First-principles data

(100)-oriented TiN with 2.8 × 10¹⁴ chlorine atoms/cm² added to its bare surface, recoil ejection of Cl from the surface, outermost Cl atom with 1 Cl-Ti bond to the surface, 4.378 eV recoil along the outward surface normal, 0.71 nm² cell, 0 K, single trajectory by r²SCAN molecular dynamics (remark: the fragment may still share charge with the slab where its flight was stopped) -> atomic-sphere magnetic moment of the Cl at t = 10.63 fs 0.00 μ_B, atomic-sphere magnetic moment of the Cl at t = 23.5 fs 0.00 μ_B, atomic-sphere magnetic moment of the Cl at t = 38.79 fs 0.00 μ_B, atomic-sphere magnetic moment of the Cl at t = 55.63 fs 0.00 μ_B, atomic-sphere magnetic moment of the Cl at t = 72.47 fs 0.00 μ_B
β-Si3N4(0001) with 6.0 NH2 and 6.0 NH per nm², then modified (added HCl: 0.7 per nm²), recoil ejection of Cl from the surface, kick along the outward normal to the Cl atom, which has no covalent bonds to the surface and is outermost, 1.50 nm² cell at 0 K, one trajectory after a recoil of 5.736 eV by r²SCAN molecular dynamics -> atomic-sphere magnetic moment of the Cl at t = 10.3 fs 0.00 μ_B, atomic-sphere magnetic moment of the Cl at t = 19.3 fs 0.00 μ_B, atomic-sphere magnetic moment of the Cl at t = 28.3 fs 0.00 μ_B, atomic-sphere magnetic moment of the Cl at t = 38.8 fs 0.00 μ_B, atomic-sphere magnetic moment of the Cl at t = 49.3 fs 0.00 μ_B
chlorinated monoclinic HfO2(-111), with 2.3 terminal Cl and 6.9 bridging Cl per nm², recoil ejection of Cl from the surface, kick 25° from the outward normal at a random open azimuth to the Cl atom, which has 1 Cl-Hf bond to the surface and is outermost, 1.31 nm² cell at 0 K, one trajectory after a recoil of 6.091 eV by r²SCAN molecular dynamics (remark: the fragment may still share charge with the slab where its flight was stopped) -> atomic-sphere magnetic moment of the Cl at t = 10.93 fs 0.00 μ_B, atomic-sphere magnetic moment of the Cl at t = 21.52 fs 0.00 μ_B, atomic-sphere magnetic moment of the Cl at t = 35.42 fs 0.00 μ_B, atomic-sphere magnetic moment of the Cl at t = 48.72 fs 0.00 μ_B, atomic-sphere magnetic moment of the Cl at t = 65.76 fs 0.00 μ_B, atomic-sphere magnetic moment of the Cl at t = 83.97 fs 0.26 μ_B